Relaxed structures from a DFT study of La on Hf's site next to W on Hf's site in HfZrO4 (Pc)

They can include metastable forms and reference structures, such as a clean host or a free molecule. Learned potentials proposed many of the starting structures, and made any amorphous part.

A periodic cell (Hf22LaO96WZr24, charge -1, net moment 2 μB), relaxed in DD-r2SCAN (20.5% exact exchange):
144
Lattice="-5.2573 -10.0683 5.0593 -5.2122 5.0342 -10.1186 5.2723 -5.0342 -10.1186" pbc="T T T"
Zr -0.111 -1.212 -17.691
O -1.325 -4.841 -16.416
O -1.402 0.154 -16.419
O -0.677 -2.234 -15.884
Hf -2.396 -6.203 -15.165
W 0.229 -3.951 -15.189
Hf -2.402 -1.194 -15.167
O -3.791 -5.218 -13.911
O -1.182 -4.82 -13.904
O -3.805 -0.197 -13.924
O -1.206 0.2 -13.919
O 0.81 -2.805 -13.558
O -4.498 -7.893 -13.356
O -4.51 -2.873 -13.353
O -1.898 -7.181 -13.349
O -1.883 -2.152 -13.339
Zr -5.364 -6.207 -12.658
Zr -0.123 -1.156 -12.654
Zr -2.748 1.179 -12.661
Zr -2.738 -8.89 -12.624
Zr -0.136 -6.222 -12.634
Zr -2.739 -3.86 -12.64
Zr 2.487 -3.89 -12.61
O -4.118 -10.123 -11.437
O -1.251 -9.775 -11.435
O -3.986 -5.227 -11.375
O 1.252 -5.221 -11.379
O -1.369 -4.843 -11.367
O 3.881 -4.839 -11.362
O -3.97 -0.197 -11.392
O -1.355 0.186 -11.395
O -3.302 2.171 -10.85
O -3.288 -7.885 -10.793
O -5.939 -7.199 -10.84
O -0.661 -7.175 -10.777
O -3.299 -2.863 -10.817
O 1.922 -2.875 -10.802
O -5.902 -2.162 -10.81
O -0.674 -2.194 -10.844
La -2.522 -11.341 -10.077
Hf -5.075 -8.854 -10.093
Hf 0.2 -8.911 -10.109
Hf -2.419 -6.202 -10.099
Hf 2.826 -6.211 -10.109
Hf -5.039 -3.865 -10.118
Hf 0.194 -3.872 -10.096
Hf -2.407 -1.179 -10.139
Hf -5.044 1.165 -10.148
O -3.8 -5.195 -8.858
O 1.445 -5.221 -8.86
O -6.437 -4.836 -8.863
O -3.819 -0.217 -8.885
O -6.424 0.191 -8.86
O -1.169 0.162 -8.887
O -1.119 -9.817 -8.753
O 4.068 -4.854 -8.841
O -1.182 -4.84 -8.843
O -3.932 -10.116 -8.741
O -4.53 2.18 -8.408
O 0.741 -7.886 -8.29
O -4.52 -7.816 -8.309
O -7.155 -7.194 -8.319
O -1.912 -7.169 -8.275
O 3.332 -7.199 -8.317
O -4.54 -2.885 -8.287
O 0.699 -2.888 -8.287
O -7.162 -2.156 -8.29
O -1.914 -2.165 -8.316
O -1.852 -12.254 -7.98
Zr -2.748 -8.864 -7.551
Zr 2.494 -8.887 -7.58
Zr -5.389 -6.187 -7.578
Zr -0.131 -6.217 -7.58
Zr -8.013 -3.854 -7.584
Zr -2.757 -3.854 -7.578
Zr 2.486 -3.865 -7.57
Zr -5.394 -1.191 -7.594
Zr -0.137 -1.181 -7.588
Zr -2.785 1.141 -7.647
Zr -0.11 -11.242 -7.525
O -3.993 -10.271 -6.276
O 1.27 -10.246 -6.296
O -1.373 -9.864 -6.265
O -9.253 -5.222 -6.314
O -4.007 -5.227 -6.31
O 1.224 -5.223 -6.316
O -6.64 -4.845 -6.32
O -1.386 -4.846 -6.308
O -4.026 -0.304 -6.307
O -1.395 0.152 -6.345
O -3.478 1.984 -5.965
O -3.314 -7.884 -5.755
O 1.911 -7.892 -5.76
O -5.943 -7.217 -5.767
O -8.564 -2.847 -5.775
O -5.96 -2.197 -5.758
O -0.705 -2.186 -5.762
O -0.698 -7.207 -5.749
O -3.309 -2.885 -5.743
O 1.919 -2.86 -5.749
O -0.641 -12.198 -5.627
Hf -2.431 -11.25 -5.051
Hf -5.044 -8.897 -5.051
Hf -7.682 -6.211 -5.056
Hf -2.434 -6.195 -5.05
Hf -5.064 -3.867 -5.053
Hf 0.182 -3.87 -5.061
Hf -2.444 -1.177 -5.07
Hf 0.201 -13.931 -5.025
Hf 0.184 -8.897 -5.045
O -3.813 -10.267 -3.781
O -1.203 -9.868 -3.777
O -9.045 -5.219 -3.798
O -3.815 -5.215 -3.794
O -6.447 -4.86 -3.827
O -1.205 -4.836 -3.796
O -3.873 -0.2 -3.817
O -1.225 0.21 -3.81
O -4.512 -7.903 -3.274
O -1.941 -12.226 -3.214
O -7.166 -7.208 -3.248
O -1.916 -7.186 -3.237
O -4.558 -2.881 -3.235
O 0.68 -2.879 -3.24
O -1.944 -2.136 -3.236
Zr -2.762 -8.89 -2.526
Zr -5.381 -6.206 -2.535
Zr -0.149 -6.208 -2.529
Zr -2.774 -3.851 -2.52
Zr -0.158 -1.172 -2.529
O -4.008 -10.273 -1.259
O -1.382 -9.874 -1.254
O -1.386 -4.845 -1.263
O -3.975 -5.248 -1.249
O -5.836 -7.308 -0.821
O -3.27 -7.932 -0.681
O -3.335 -2.855 -0.709
O -0.726 -2.183 -0.732
Hf -2.449 -11.233 -0.003
Hf -5.045 -8.923 -0.009
Hf -2.448 -6.207 0.002
O -3.84 -10.276 1.269
O -3.815 -5.214 1.27
O -4.555 -7.903 1.797

A periodic cell (Hf22LaO96WZr24, charge +1), relaxed in r2SCAN:
144
Lattice="-5.2808 -10.1022 5.078 -5.2348 5.0511 -10.1561 5.2962 -5.0511 -10.1561" pbc="T T T"
Zr -0.133 -1.145 -17.831
O -1.488 -5.004 -16.555
O -1.352 0.343 -16.519
O -0.745 -1.956 -16.087
Hf -2.422 -1.108 -15.266
Hf -2.451 -6.276 -15.214
La 0.102 -3.79 -15.185
O -3.844 -5.266 -13.966
O -3.789 -0.175 -13.953
O -1.143 0.172 -13.973
O -1.293 -5.007 -13.855
O -1.823 -2.258 -13.523
O -4.556 -7.944 -13.433
O -1.895 -7.312 -13.432
O -4.515 -2.879 -13.423
O 0.816 -2.85 -13.108
Zr -2.793 -8.924 -12.705
Zr -0.117 -6.275 -12.662
Zr -5.387 -6.223 -12.69
Zr -2.764 -3.901 -12.694
Zr -2.754 1.193 -12.679
Zr 2.528 -3.888 -12.637
Zr -0.162 -1.189 -12.63
O -3.973 -10.312 -11.391
O -4.004 -5.236 -11.408
O 1.261 -5.249 -11.382
O -1.368 -4.865 -11.37
O 3.907 -4.886 -11.413
O -4.022 -0.182 -11.418
O -1.391 0.177 -11.405
O -1.479 -9.995 -11.344
O -3.336 -7.903 -10.882
O -0.714 -7.287 -10.872
O -3.325 -2.862 -10.874
O -5.956 -2.197 -10.873
O -5.928 -7.195 -10.827
O -0.704 -2.179 -10.83
O -3.313 2.179 -10.833
O 1.994 -2.911 -10.733
W -2.384 -11.234 -10.152
Hf -5.073 -8.905 -10.177
Hf 2.83 -6.222 -10.158
Hf 0.248 -8.903 -10.135
Hf -2.438 -6.217 -10.148
Hf -5.066 -3.878 -10.147
Hf 0.199 -3.882 -10.149
Hf -2.455 -1.193 -10.146
Hf -5.075 1.173 -10.149
O -3.687 -10.353 -8.977
O -1.173 -9.931 -8.921
O -3.819 -5.256 -8.88
O 1.429 -5.254 -8.874
O -6.441 -4.872 -8.879
O -1.191 -4.857 -8.87
O 4.051 -4.833 -8.92
O -3.83 -0.192 -8.923
O -6.436 0.183 -8.888
O -1.192 0.188 -8.896
O -1.952 -12.226 -8.51
O 3.346 -7.227 -8.381
O -7.174 -2.203 -8.37
O -4.55 -7.997 -8.323
O 0.703 -7.943 -8.337
O -7.182 -7.219 -8.332
O -1.915 -7.22 -8.339
O -4.549 -2.891 -8.334
O 0.681 -2.881 -8.312
O -1.94 -2.146 -8.307
O -4.538 2.155 -8.274
Zr -2.737 1.126 -7.692
Zr -0.105 -11.277 -7.62
Zr -2.742 -8.899 -7.599
Zr 2.495 -8.919 -7.615
Zr -5.392 -6.25 -7.616
Zr -0.132 -6.213 -7.608
Zr -8.018 -3.887 -7.614
Zr -2.77 -3.864 -7.595
Zr 2.48 -3.838 -7.641
Zr -5.4 -1.196 -7.597
Zr -0.131 -1.176 -7.604
O -4.016 -10.298 -6.363
O -1.395 -9.925 -6.354
O -3.89 -0.237 -6.398
O 1.192 -10.287 -6.33
O -9.279 -5.26 -6.345
O -4.018 -5.253 -6.33
O 1.249 -5.223 -6.329
O -6.646 -4.875 -6.318
O -1.376 -4.853 -6.327
O -1.353 0.285 -6.323
O -0.741 -12.33 -5.87
O -3.329 -7.921 -5.785
O 1.951 -7.909 -5.789
O -5.963 -7.257 -5.795
O -0.704 -7.243 -5.801
O -8.62 -2.882 -5.804
O 1.92 -2.839 -5.786
O -5.956 -2.205 -5.773
O -0.7 -2.152 -5.776
O -3.146 2.46 -5.804
O -3.321 -2.887 -5.745
Hf 0.181 -13.994 -5.11
Hf -2.441 -11.275 -5.07
Hf -5.071 -8.937 -5.091
Hf 0.191 -8.916 -5.078
Hf -7.694 -6.239 -5.064
Hf -2.433 -6.22 -5.076
Hf -5.071 -3.888 -5.062
Hf 0.19 -3.852 -5.07
Hf -2.444 -1.155 -5.075
O -3.841 -10.292 -3.826
O -1.204 -9.903 -3.823
O -3.824 -5.269 -3.803
O -9.101 -5.239 -3.83
O -6.447 -4.886 -3.765
O -1.189 -4.868 -3.812
O -1.191 0.203 -3.803
O -3.766 -0.246 -3.712
O -4.574 -7.947 -3.265
O -7.169 -7.239 -3.254
O -1.929 -7.224 -3.266
O 0.711 -2.88 -3.254
O -1.91 -2.189 -3.256
O -1.932 -12.231 -3.236
O -4.566 -2.912 -3.242
Zr -2.776 -8.925 -2.545
Zr -5.384 -6.259 -2.54
Zr -0.145 -6.235 -2.537
Zr -2.775 -3.872 -2.545
Zr -0.151 -1.19 -2.54
O -4.024 -10.282 -1.263
O -1.403 -9.896 -1.258
O -4.067 -5.214 -1.257
O -1.414 -4.865 -1.255
O -3.388 -7.88 -0.742
O -3.35 -2.856 -0.712
O -0.709 -2.186 -0.698
O -5.967 -7.118 -0.581
Hf -2.454 -11.273 -0.002
Hf -5.076 -8.93 0.014
Hf -2.447 -6.233 0.002
O -3.845 -10.277 1.251
O -3.829 -5.246 1.273
O -4.589 -7.939 1.834

A periodic cell (Hf22LaO96WZr24, net moment 1 μB), relaxed in r2SCAN:
144
Lattice="-5.2808 -10.1022 5.078 -5.2348 5.0511 -10.1561 5.2962 -5.0511 -10.1561" pbc="T T T"
Zr -0.116 -1.147 -17.825
O -1.485 -4.995 -16.553
O -1.36 0.339 -16.515
O -0.775 -1.971 -16.104
Hf -2.429 -1.108 -15.27
Hf -2.445 -6.272 -15.21
La 0.129 -3.772 -15.184
O -3.838 -5.261 -13.966
O -3.804 -0.182 -13.956
O -1.174 0.187 -13.975
O -1.286 -5.003 -13.857
O -1.818 -2.25 -13.525
O -4.552 -7.941 -13.43
O -1.898 -7.31 -13.422
O -4.514 -2.88 -13.417
O 0.802 -2.867 -13.08
Zr -2.774 -8.941 -12.685
Zr -0.118 -6.272 -12.66
Zr -5.38 -6.232 -12.682
Zr -2.755 -3.894 -12.695
Zr -2.757 1.191 -12.689
Zr 2.528 -3.888 -12.628
Zr -0.142 -1.164 -12.646
O -3.994 -10.293 -11.399
O -1.432 -9.996 -11.377
O 1.261 -5.25 -11.377
O -3.999 -5.234 -11.408
O -1.368 -4.861 -11.369
O 3.906 -4.887 -11.409
O -4.013 -0.186 -11.421
O -1.384 0.186 -11.409
O -3.328 -7.903 -10.869
O -0.708 -7.277 -10.862
O -3.318 -2.857 -10.87
O -5.952 -2.193 -10.87
O -3.318 2.187 -10.861
O -5.924 -7.199 -10.822
O -0.696 -2.169 -10.82
O 2.002 -2.914 -10.719
Hf -5.062 -8.927 -10.169
Hf 2.826 -6.23 -10.156
Hf -5.07 1.173 -10.156
W -2.372 -11.274 -10.141
Hf 0.225 -8.926 -10.146
Hf -2.435 -6.22 -10.142
Hf -5.061 -3.874 -10.149
Hf 0.199 -3.873 -10.149
Hf -2.445 -1.181 -10.143
O -3.774 -10.361 -8.918
O -1.195 -9.898 -8.899
O 1.431 -5.257 -8.873
O -3.818 -5.247 -8.882
O -6.442 -4.865 -8.885
O -1.188 -4.856 -8.87
O 4.06 -4.841 -8.916
O -3.828 -0.183 -8.917
O -6.442 0.184 -8.894
O -1.188 0.188 -8.892
O -1.959 -12.222 -8.478
O 3.338 -7.229 -8.385
O -7.178 -2.196 -8.366
O -4.556 -7.979 -8.322
O 0.696 -7.946 -8.342
O -7.188 -7.21 -8.328
O -1.928 -7.213 -8.324
O -4.552 -2.888 -8.33
O 0.681 -2.885 -8.305
O -1.94 -2.15 -8.309
O -4.552 2.167 -8.33
Zr -2.745 1.161 -7.662
Zr -0.118 -11.268 -7.62
Zr -2.764 -8.925 -7.62
Zr 2.49 -8.916 -7.617
Zr -5.394 -6.244 -7.621
Zr -0.138 -6.225 -7.612
Zr -8.027 -3.88 -7.621
Zr -2.769 -3.863 -7.595
Zr 2.481 -3.844 -7.64
Zr -5.399 -1.187 -7.599
Zr -0.135 -1.173 -7.605
O -3.899 -0.255 -6.394
O -4.016 -10.296 -6.332
O 1.19 -10.288 -6.33
O -1.4 -9.921 -6.345
O -9.285 -5.252 -6.345
O -4.021 -5.252 -6.333
O 1.244 -5.226 -6.333
O -6.65 -4.867 -6.329
O -1.382 -4.858 -6.329
O -1.35 0.251 -6.326
O -0.735 -12.324 -5.857
O -3.201 2.431 -5.928
O -3.331 -7.921 -5.779
O 1.937 -7.909 -5.792
O -5.959 -7.25 -5.802
O -0.7 -7.238 -5.789
O -8.617 -2.877 -5.806
O 1.92 -2.845 -5.781
O -5.955 -2.202 -5.77
O -0.703 -2.165 -5.778
O -3.319 -2.892 -5.743
Hf 0.186 -13.989 -5.101
Hf -2.44 -11.272 -5.061
Hf -5.072 -8.926 -5.077
Hf 0.187 -8.919 -5.076
Hf -7.695 -6.236 -5.079
Hf -2.438 -6.227 -5.08
Hf -5.073 -3.887 -5.066
Hf 0.185 -3.858 -5.075
Hf -2.445 -1.158 -5.077
O -3.836 -10.295 -3.812
O -1.201 -9.907 -3.815
O -3.825 -5.267 -3.806
O -9.089 -5.235 -3.831
O -6.448 -4.882 -3.784
O -1.194 -4.867 -3.814
O -1.19 0.201 -3.802
O -3.763 -0.251 -3.707
O -4.569 -7.95 -3.252
O -7.16 -7.243 -3.298
O -1.928 -7.225 -3.263
O 0.706 -2.882 -3.261
O -1.911 -2.191 -3.257
O -1.931 -12.235 -3.227
O -4.569 -2.914 -3.241
Zr -2.776 -8.925 -2.538
Zr -5.397 -6.249 -2.539
Zr -0.146 -6.233 -2.54
Zr -2.777 -3.874 -2.545
Zr -0.152 -1.191 -2.54
O -4.022 -10.289 -1.259
O -1.398 -9.897 -1.255
O -4.048 -5.229 -1.258
O -1.409 -4.868 -1.26
O -3.371 -7.896 -0.724
O -3.359 -2.863 -0.714
O -0.719 -2.192 -0.712
O -5.969 -7.166 -0.627
Hf -2.45 -11.277 -0.002
Hf -5.082 -8.935 0.007
Hf -2.448 -6.231 0.001
O -3.844 -10.282 1.255
O -3.843 -5.249 1.269
O -4.599 -7.935 1.831

A periodic cell (Hf22LaO96WZr24, charge -1, net moment 2 μB), relaxed in r2SCAN:
144
Lattice="-5.2808 -10.1022 5.078 -5.2348 5.0511 -10.1561 5.2962 -5.0511 -10.1561" pbc="T T T"
Zr -0.11 -1.217 -17.759
O -1.333 -4.855 -16.472
O -1.41 0.153 -16.476
O -0.675 -2.245 -15.938
Hf -2.405 -6.224 -15.224
W 0.233 -3.967 -15.249
Hf -2.41 -1.2 -15.224
O -3.804 -5.239 -13.963
O -1.183 -4.83 -13.954
O -3.816 -0.201 -13.976
O -1.205 0.204 -13.969
O 0.808 -2.818 -13.613
O -4.52 -7.922 -13.406
O -1.909 -7.203 -13.399
O -4.533 -2.884 -13.404
O -1.894 -2.156 -13.388
Zr -2.749 -8.921 -12.674
Zr -5.386 -6.227 -12.708
Zr -0.136 -6.242 -12.684
Zr -2.751 -3.873 -12.689
Zr 2.499 -3.905 -12.659
Zr -0.123 -1.161 -12.702
Zr -2.758 1.183 -12.71
O -4.137 -10.156 -11.478
O -1.256 -9.804 -11.475
O -4.007 -5.245 -11.414
O 1.255 -5.239 -11.418
O -1.378 -4.859 -11.405
O 3.896 -4.854 -11.4
O -3.99 -0.198 -11.431
O -1.364 0.188 -11.433
O -5.965 -7.227 -10.878
O -3.314 -2.87 -10.855
O -0.677 -2.203 -10.88
O -3.316 2.181 -10.888
O -3.301 -7.909 -10.83
O -0.662 -7.2 -10.814
O 1.93 -2.881 -10.841
O -5.928 -2.172 -10.848
Hf 0.203 -8.941 -10.151
Hf -5.06 -3.878 -10.158
Hf -2.416 -1.183 -10.179
Hf -5.065 1.169 -10.188
La -2.529 -11.378 -10.117
Hf -5.096 -8.884 -10.132
Hf -2.428 -6.223 -10.139
Hf 2.841 -6.232 -10.149
Hf 0.197 -3.885 -10.136
O -3.812 -5.214 -8.891
O 1.457 -5.241 -8.893
O -1.182 -4.854 -8.875
O 4.091 -4.867 -8.872
O -6.461 -4.848 -8.896
O -3.832 -0.221 -8.918
O -6.448 0.196 -8.893
O -1.169 0.166 -8.92
O -3.944 -10.153 -8.772
O -1.119 -9.849 -8.788
O -7.191 -7.215 -8.35
O -4.554 2.184 -8.439
O 0.741 -7.915 -8.321
O -4.544 -7.844 -8.34
O -1.924 -7.191 -8.306
O 3.343 -7.221 -8.348
O -4.564 -2.896 -8.318
O 0.699 -2.9 -8.318
O -7.198 -2.16 -8.321
O -1.926 -2.169 -8.346
O -1.864 -12.293 -8.01
Zr -2.795 1.145 -7.678
Zr -0.109 -11.281 -7.556
Zr -2.759 -8.893 -7.58
Zr 2.506 -8.917 -7.612
Zr -5.412 -6.206 -7.609
Zr -0.13 -6.237 -7.611
Zr -8.048 -3.867 -7.616
Zr -2.767 -3.866 -7.608
Zr 2.499 -3.878 -7.6
Zr -5.418 -1.195 -7.626
Zr -0.136 -1.185 -7.619
O -1.403 0.151 -6.366
O -4.014 -10.306 -6.295
O 1.274 -10.281 -6.317
O -1.381 -9.896 -6.286
O -9.297 -5.24 -6.335
O -4.027 -5.246 -6.33
O 1.227 -5.241 -6.336
O -6.673 -4.861 -6.341
O -1.395 -4.862 -6.329
O -4.045 -0.312 -6.326
O -3.489 1.987 -5.981
O -3.328 -7.908 -5.774
O 1.92 -7.916 -5.779
O -5.969 -7.243 -5.786
O -0.701 -7.234 -5.768
O -8.603 -2.853 -5.795
O -3.323 -2.894 -5.761
O 1.928 -2.867 -5.768
O -5.987 -2.207 -5.777
O -0.708 -2.197 -5.782
O -0.646 -12.243 -5.646
Hf -2.44 -11.287 -5.072
Hf -5.065 -8.927 -5.073
Hf 0.187 -8.927 -5.067
Hf -7.715 -6.231 -5.079
Hf -2.443 -6.215 -5.071
Hf -5.085 -3.88 -5.075
Hf 0.185 -3.883 -5.082
Hf -2.452 -1.182 -5.091
Hf 0.203 -13.978 -5.045
O -3.825 -10.304 -3.794
O -1.204 -9.898 -3.791
O -9.081 -5.24 -3.812
O -3.827 -5.235 -3.808
O -6.471 -4.874 -3.842
O -1.206 -4.849 -3.809
O -3.888 -0.204 -3.831
O -1.226 0.214 -3.824
O -4.536 -7.932 -3.287
O -7.201 -7.228 -3.26
O 0.679 -2.89 -3.252
O -1.953 -12.265 -3.227
O -1.928 -7.207 -3.249
O -4.582 -2.893 -3.247
O -1.957 -2.14 -3.247
Zr -2.774 -8.919 -2.537
Zr -5.403 -6.226 -2.549
Zr -0.149 -6.229 -2.541
Zr -2.785 -3.863 -2.532
Zr -0.158 -1.176 -2.541
O -4.028 -10.309 -1.26
O -1.391 -9.907 -1.256
O -3.995 -5.267 -1.25
O -1.395 -4.86 -1.265
O -5.863 -7.336 -0.825
O -3.286 -7.956 -0.681
O -3.35 -2.862 -0.709
O -0.729 -2.192 -0.732
Hf -2.459 -11.27 -0.006
Hf -5.067 -8.953 -0.011
Hf -2.458 -6.228 -0.001
O -3.853 -10.313 1.274
O -3.828 -5.234 1.274
O -4.579 -7.932 1.802
